First-principles data

At the r²SCAN level, an O atom (bonded to 1 In and 3 Zn; 3.02 Å from the defect) at an O vacancy holding one H (charge -1; as H on metal; the missing O was bonded to 1 Ga and 2 Zn; nearest metals Ga at 1.8 Å, Zn at 2.3 Å, Zn at 2.7 Å, In at 3.1 Å and Ga at 3.8 Å) in a-InGaZnO$_4$ at a low density of 4.75 g/cm³ (remark: not checked against measurements; a learned potential made the glass; metals trap two of the electrons, and in HSE06 such forms are almost never as stable as charge +1; without the cell's charged background, about 0.2 eV higher per unit of positive charge; with the core hole its sign may differ) shows an O 1s XPS binding energy shift (initial-state approximation) referenced to the mean of all O sites in the defect-free film of 0.36 eV and an initial-state O 1s core-level binding energy shift relative to the same atom in the defect-free structure of 0.33 eV.